DFT results

compound	space group	system	method	result
Ba3CaS4	P4/mmm	-	r²SCAN	elastic stiffness constant C33 104.0 GPa; elastic stiffness constant C44 20.70 GPa; Poisson's ratio (Hill) 0.253; polycrystalline longitudinal sound velocity 4.636 km s⁻¹; speed of sound (shear waves, polycrystal) 2.666 km s⁻¹; Debye temperature from elastic constants 280.7 K
AlBa2O4	I4/mmm	-	BEEF-vdW	elastic stiffness constant C33 134.6 GPa; elastic stiffness constant C44 37.43 GPa; Poisson's ratio (Hill) 0.294; polycrystalline longitudinal sound velocity 4.925 km s⁻¹; speed of sound (shear waves, polycrystal) 2.659 km s⁻¹; Debye temperature from elastic constants 357.0 K
AlNb4Sn	I422	-	GGA-PBEsol	elastic stiffness constant C33 249.6 GPa; elastic stiffness constant C44 74.04 GPa; Poisson's ratio (Hill) 0.326; polycrystalline longitudinal sound velocity 5.614 km s⁻¹; speed of sound (shear waves, polycrystal) 2.851 km s⁻¹; Debye temperature from elastic constants 362.0 K
barium zirconium selenide	I4/mcm	-	N12	elastic stiffness constant C33 126.0 GPa; elastic stiffness constant C44 17.61 GPa; Poisson's ratio (Hill) 0.312; polycrystalline longitudinal sound velocity 4.154 km s⁻¹; speed of sound (shear waves, polycrystal) 2.169 km s⁻¹; Debye temperature from elastic constants 239.5 K
TaWNb2Si4As4	I4mm	-	GGA-PBEsol	elastic stiffness constant C33 353.5 GPa; elastic stiffness constant C44 111.2 GPa; Poisson's ratio (Hill) 0.230; polycrystalline longitudinal sound velocity 6.211 km s⁻¹; speed of sound (shear waves, polycrystal) 3.676 km s⁻¹; Debye temperature from elastic constants 484.9 K
Sc4Ag2CuAl	R-3m	-	r²SCAN	elastic stiffness constant C33 165.8 GPa; elastic stiffness constant C44 34.31 GPa; Poisson's ratio (Hill) 0.317; polycrystalline longitudinal sound velocity 5.111 km s⁻¹; speed of sound (shear waves, polycrystal) 2.646 km s⁻¹; Debye temperature from elastic constants 329.6 K
S4TaW	P-6m2	-	rev-vdW-DF2	elastic stiffness constant C33 64.87 GPa; elastic stiffness constant C44 13.03 GPa; Poisson's ratio (Hill) 0.252
Ca3SO6	R-3	-	r²SCAN	elastic stiffness constant C33 250.1 GPa; elastic stiffness constant C44 50.14 GPa; Poisson's ratio (Hill) 0.328; polycrystalline longitudinal sound velocity 7.663 km s⁻¹; speed of sound (shear waves, polycrystal) 3.876 km s⁻¹; Debye temperature from elastic constants 576.9 K
GeSnTe3	P-31m	-	r2SCAN+rVV10	elastic stiffness constant C33 28.72 GPa; elastic stiffness constant C44 8.09 GPa; Poisson's ratio (Hill) 0.317
Pt5PbGe	P4/mmm	-	DFT-LDA	elastic stiffness constant C33 284.2 GPa; elastic stiffness constant C44 61.64 GPa; Poisson's ratio (Hill) 0.367; polycrystalline longitudinal sound velocity 4.045 km s⁻¹; speed of sound (shear waves, polycrystal) 1.856 km s⁻¹; Debye temperature from elastic constants 244.7 K
Ge6HfNi6	P6/mmm	-	r²SCAN	elastic stiffness constant C33 390.2 GPa; elastic stiffness constant C44 64.80 GPa; Poisson's ratio (Hill) 0.316; polycrystalline longitudinal sound velocity 5.290 km s⁻¹; speed of sound (shear waves, polycrystal) 2.742 km s⁻¹; Debye temperature from elastic constants 386.5 K
HfMo8	I4/mmm	-	r²SCAN	elastic stiffness constant C33 451.7 GPa; elastic stiffness constant C44 96.91 GPa; Poisson's ratio (Hill) 0.298; polycrystalline longitudinal sound velocity 6.057 km s⁻¹; speed of sound (shear waves, polycrystal) 3.251 km s⁻¹; Debye temperature from elastic constants 427.7 K
GaPd4Pt4	I4/mmm	lattice parameters set to Pt4Ni4Ga values	GGA-PBEsol	elastic stiffness constant C33 547.3 GPa; elastic stiffness constant C44 175.5 GPa; Poisson's ratio (Hill) 0.376; polycrystalline longitudinal sound velocity 5.766 km s⁻¹; speed of sound (shear waves, polycrystal) 2.568 km s⁻¹; Debye temperature from elastic constants 368.7 K
Sc2PdGa2	P4/mbm	-	GGA-PBEsol	elastic stiffness constant C33 145.3 GPa; elastic stiffness constant C44 76.34 GPa; Poisson's ratio (Hill) 0.295
Li6SrZn4	P-6m2	lattice parameters set to SrMg6Zn4 values	r²SCAN	elastic stiffness constant C33 21.68 GPa; elastic stiffness constant C44 12.94 GPa; Poisson's ratio (Hill) 0.312; polycrystalline longitudinal sound velocity 3.232 km s⁻¹; speed of sound (shear waves, polycrystal) 1.689 km s⁻¹; Debye temperature from elastic constants 203.4 K
GaSiSnY	P4/mmm	-	GGA-PBEsol	elastic stiffness constant C33 113.0 GPa; elastic stiffness constant C44 34.21 GPa; Poisson's ratio (Hill) 0.292; polycrystalline longitudinal sound velocity 4.425 km s⁻¹; speed of sound (shear waves, polycrystal) 2.397 km s⁻¹; Debye temperature from elastic constants 291.2 K
Ta3NbW2C3	P3m1	P3m1 order with 12% unlike pairs	GGA-PBEsol	elastic stiffness constant C33 530.2 GPa; elastic stiffness constant C44 140.4 GPa; total energy minus that of the P3m1 configuration in which 0% of pairs are unlike -8.896 meV atom⁻¹; Poisson's ratio (Hill) 0.268; polycrystalline longitudinal sound velocity 5.813 km s⁻¹; speed of sound (shear waves, polycrystal) 3.273 km s⁻¹
Pt3Se2	R32	-	GGA-PBEsol	elastic stiffness constant C33 224.9 GPa; elastic stiffness constant C44 14.47 GPa; Poisson's ratio (Hill) 0.404; polycrystalline longitudinal sound velocity 3.636 km s⁻¹; speed of sound (shear waves, polycrystal) 1.459 km s⁻¹; Debye temperature from elastic constants 186.1 K
Co4NbTa	P-3m1	-	r²SCAN	elastic stiffness constant C33 240.4 GPa; elastic stiffness constant C44 48.14 GPa; Poisson's ratio (Hill) 0.369; polycrystalline longitudinal sound velocity 4.776 km s⁻¹; speed of sound (shear waves, polycrystal) 2.175 km s⁻¹; Debye temperature from elastic constants 310.6 K
GaBP2	P-4m2	-	GGA-PBEsol	elastic stiffness constant C33 228.6 GPa; elastic stiffness constant C44 100.3 GPa; Poisson's ratio (Hill) 0.213; Vickers hardness HV from an empirical formula 12.64 GPa; polycrystalline longitudinal sound velocity 7.745 km s⁻¹; speed of sound (shear waves, polycrystal) 4.676 km s⁻¹
SrNiSn2Ge	I4mm	-	r²SCAN	elastic stiffness constant C33 121.0 GPa; elastic stiffness constant C44 37.87 GPa; Poisson's ratio (Hill) 0.278; polycrystalline longitudinal sound velocity 4.203 km s⁻¹; speed of sound (shear waves, polycrystal) 2.332 km s⁻¹; Debye temperature from elastic constants 273.5 K
WNi4	I4/m	-	HSE	elastic stiffness constant C33 346.3 GPa; elastic stiffness constant C44 148.3 GPa; Poisson's ratio (Hill) 0.324; polycrystalline longitudinal sound velocity 5.662 km s⁻¹; speed of sound (shear waves, polycrystal) 2.892 km s⁻¹; Debye temperature from elastic constants 429.9 K
AgInZr	P-62m	-	r²SCAN	elastic stiffness constant C33 134.0 GPa; elastic stiffness constant C44 65.16 GPa; Poisson's ratio (Hill) 0.307; polycrystalline longitudinal sound velocity 4.485 km s⁻¹; speed of sound (shear waves, polycrystal) 2.367 km s⁻¹; Debye temperature from elastic constants 288.3 K
MgPd6Al	P4/mmm	-	r²SCAN	elastic stiffness constant C33 184.8 GPa; elastic stiffness constant C44 76.53 GPa; Poisson's ratio (Hill) 0.383; polycrystalline longitudinal sound velocity 4.699 km s⁻¹; speed of sound (shear waves, polycrystal) 2.045 km s⁻¹; Debye temperature from elastic constants 279.8 K